RhBa2H6 (Fm-3m, cubic); r²SCAN; density: 4.90 g/cm³; energy above competing phases: -27 meV/atom; cohesive energy: 3.26 eV/atom; states at Fermi level: 0.16 per eV per atom